First-principles data

- gas-phase proton-transfer reaction In(CH3)(NH2)2 + NH3 → In(NH2)3 + CH4: ωB97X-D3(BJ) In-N distance (new bond in the first product) 2.02 Å, In-N Mayer bond order (new bond in the first product) 1.04, Hirshfeld charge on the In in the first product 0.70 e, H-C distance (new bond in the second product) 1.10 Å, H-C Mayer bond order (new bond in the second product) 1.00